Calculations on the (010) surface of N₆ScY₂Zr₃ (C2/m) (film 4.9 angstroms in thickness) with HISS+SOC yield a WF of 2.5 eV.

With r²SCAN, we obtain for the (112̄0) surface of BiC₂SnY₄ (P6̄m2) (film 9.0 angstroms in thickness) a WF of 2.7 eV.

Calculations on the (100) surface of Ge₂PbSr₂ (Cmmm) (film 8.1 angstroms in thickness) with r²SCAN yield a WF of 3.1 eV.

Calculations on a slab cut parallel to the (110) plane of Ge₄Pd₂Sr₃ (approximately 8 Å thick, indexed in the ordered unit cell, with Pt on the outermost Pd sites) with optB88-vdW yield a WF of 3.7 eV.

Calculations on the (001) surface of TaNb2Si6 (C222) (13.1 Å film) with MS-B86bl yield a WF of 3.9 eV.

Calculations on the (010) surface of Cu₅Ni (Amm2) (film 5.0 angstroms in thickness) with r2SCAN+rVV10 yield a WF of 4.4 eV.

Calculations on the (001) surface of alpha-CV₂ (film 5.0 angstroms in thickness) with HSE06 yield a WF of 3.6 eV.

With PBEsol, we obtain for the (101̄0) surface of In₂Pd₄Ti₃ (P3̄m1) (film 3.8 angstroms in thickness) a WF of 4.2 eV.

With PBEsol, we obtain for the (112̄0) surface of CCrTi (R3m) (film 10.3 angstroms in thickness) a WF of 3.4 eV.

With r²SCAN, we obtain for a slab cut parallel to the (001) plane of NiSi₂Y₂ (with a thickness of about 9 Å, orientation given in the ordered crystal's own axes) a WF of 3.0 eV.

Calculations on the (101) surface of La₄NiPd (P4/mcc) (film 9.5 angstroms in thickness) with PBEsol yield a WF of 2.8 eV.

With PBEsol, we obtain for the (100) surface of Au₃Pd₄Sn (I4/mmm) (film 10.4 angstroms in thickness) a WF of 5.0 eV.

With r2SCAN+rVV10, we obtain for the (10-10) surface of ZrFeSb (P63mc) (11.2 Å film) a WF of 4.3 eV.

Calculations on the (110) surface of SnTe₄Zr (Imma) (film 5.6 angstroms in thickness) with HSE06 (remark: doubtful: this k-mesh is coarse for a metal) yield a WF of 4.9 eV.

Calculations on the (101̄0) surface of C14 Laves phase ScTc₂ (film 4.5 angstroms in thickness) with LDA yield a WF of 3.4 eV.

With r²SCAN, we obtain for a slab cut parallel to the (101̄0) plane of Ga₃RhY₂ (approximately 14 Å thick, indexed in the ordered unit cell, with Pb on the outermost Ga sites) a WF of 3.1 eV.